formula; symmetry; system; method; result; experiment
orthorhombic SrNiPd₄Sb₃; #38; treated as non-magnetic; DFT (r2SCAN); volume 20.5 Å³/atom; -
monoclinic As₂Se₂S; #9; -; HSE06+D3; formation energy -0.08 eV/atom; -
hexagonal CoO; -; -; r²SCAN+U; density 5.21 g/cm³; CoO (Fm-3m): density 6.44 g/cm³ (single crystal, 298 K)
monoclinic Li₂SiP₂; #9; -; hybrid DFT (HSE06); formation energy -0.59 eV/atom; -